Task: estimate the r²SCAN+rVV10 result for the reaction [C6H5N]H* + Hf(NMe2)4 → [C6H5N]Hf(NMe2)3* + HNMe2 (Hf(NMe2)4 = tetrakis(dimethylamido)hafnium) at a full inhibitor layer of aniline (bound by aniline → C6H6N* + ½ H2; 3.7 per nm²) on bare (110) face of copper (slab cell with a surface area of 1.08 nm²) (remark: an unconfirmed saddle).
Answer: Bader charge on the reacting H atom in the transition state 0.48 e and Bader charge on the reacting Hf atom in the transition state 2.47 e

Task: estimate the transition-state theory on rev-vdW-DF2//r²SCAN+rVV10 result for the reaction RuO4 → RuO3* + O* at a full inhibitor layer of 1-octanethiol (bound by OctSH → C8H17S* + ½ H2; 5.7 per nm²), less one molecule per cell, on bare (0001) face of ruthenium (1.57 nm² slab cell, gas phase at 10 Pa) (remark: not checked against measurements; from a constrained structure, not a true saddle; its electronic state is in doubt; the reference layer relaxed to a lower form; with estimated vibrations).
Answer: log₁₀ of the forward reaction rate per surface site (s⁻¹) at 250 °C, back reaction ignored 4.3

Q: What does transition-state theory on r²SCAN+rVV10 give for the reaction Ru(EtCp)2 → Ru(EtCp)* + EtCp* (Ru(EtCp)2 = bis(ethylcyclopentadienyl)ruthenium) at a full inhibitor layer of butanethiol (bound by BuSH → C4H9S* + ½ H2; 6.1 per nm²) on bare (110) face of tungsten (1.48 nm² slab cell, gas phase at 10 Pa) (remark: not checked against measurements; from a constrained structure, not a true saddle; the inhibitors move aside, over an unknown barrier; with estimated vibrations)?
A: The base-10 logarithm of the Arrhenius A factor for reaction from the adsorbed precursor state in s⁻¹ at 250 °C is 12.6 and the log k (base 10, k in s⁻¹) for the surface reaction from the adsorbed state at 250 °C is -85.0.

Q: What does r²SCAN+rVV10 give for H2 adsorbed on a full inhibitor layer of dichlorodimethylsilane (bound by SiMe2Cl2 + H* → SiC2H6Cl* + HCl; 2.8 per nm²) on a-SiO2 (4.1 OH/nm²) (slab cell with a surface area of 1.45 nm²) (remark: one patch of a glass that a learned potential made; the slab has a lower form)?
A: The Δμz of the cell on adsorption, with z along the outward normal and positive meaning positive end outward is 0.01 e Å, the ZPE correction to the adsorption energy is 0.05 eV and the entropy change upon adsorption within the harmonic approximation, T = 250 °C, p = 1 bar is -70 J/(mol K).

Q: What does r²SCAN+rVV10 give for the reaction [C4H9S]* + Mo(MeCp)(CO)2(NO) → [C4H9S]Mo(MeCp)(CO)(NO)* + CO (Mo(MeCp)(CO)2(NO) = dicarbonyl(methylcyclopentadienyl)(nitrosyl)molybdenum) at a full inhibitor layer of butanethiol (bound by BuSH → C4H9S* + ½ H2; 5.6 per nm²) on pristine TiN(100) (slab cell with a surface area of 1.78 nm²) (remark: not checked against measurements; from a constrained structure, not a true saddle; the reference layer relaxed to a lower form)?
A: The activation barrier from the adsorbed state is 4.23 eV.

Q: What does transition-state theory on optB88-vdW//r²SCAN+rVV10 give for the reaction Cl* + Hf(MeCp)2Me(OMe) → Me* + Hf(MeCp)2Cl(OMe) (Hf(MeCp)2Me(OMe) = methoxo(methyl)bis(methylcyclopentadienyl)hafnium) on surface-chlorinated (-111)-oriented monoclinic HfO2 carrying 2.3 terminally bound and 6.9 bridge-bonded Cl per nm² (1.31 nm² slab cell, gas phase at 10 Pa) (remark: r2SCAN+rVV10 missed its lab check on sticking probabilities; includes the strain of a crowded layer)?
A: The Arrhenius activation energy of the surface reaction starting from the adsorbed state at 250 °C is 1.76 eV, the log k (base 10, k in s⁻¹) for the surface reaction from the adsorbed state at 250 °C is -6.2, the log10(k_rev/s⁻¹) at 250 °C is -4.7 and the log10 of the reactive sticking coefficient at 250 °C is -16.9.